HISS+SOC predicts that a sheet of CdI2 (P-3m1) (1 layer) has a VBM depth below vacuum of 6.9 eV.